When In2SeS [P3m1] is calculated with revPBE+D3(BJ), the theoretical Eg^dir is 0.590 eV.
In experiments on bulk LiCl (Fm-3m), the band gap is 9.33 eV. When a (110)-oriented B1 LiCl surface (3.6 Å thick film) is calculated with HSE06@PBE, the theoretical Eg^dir is 6.461 eV.
When the (11-20) facet of sodium beryllium arsenide (NaBeAs) [P6_3/mmc] (7.6 Å thick film) is calculated with BLYP, the theoretical Eg^dir is 1.518 eV.
When MoSTe [Cm] is calculated with PBE0@PBE, the theoretical Eg^dir is 2.336 eV.